SCAN run on CdGeFe4O8 in F-43m (remark: doubtful: it includes the strain energy of another functional's geometry) finished: energy relative to the composition-weighted average of GeFe2O4 and CdFe2O4 in their Fd-3m forms = 25.90 meV/atom